With r²SCAN, we obtain for Zn4OS3 [P-43m] (remark: signs depend on the cell's orientation) a piezoelectric stress coefficient (e14) of -0.27 C/m².
With r²SCAN with spin–orbit coupling, we obtain for holes in SbF5 [C2/c] (remark: The holes are so heavy that they may hop rather than move in bands, which the calculation assumes) a Seebeck coefficient at 300 K (doping 1e+18 per cm³) of 828 μV/K, a Seebeck coefficient at 300 K (doping 1e+19 per cm³) of 630 μV/K, a Seebeck coefficient at 300 K (doping 1e+20 per cm³) of 432 μV/K and a Seebeck coefficient at 300 K (doping 1e+21 per cm³) of 232 μV/K.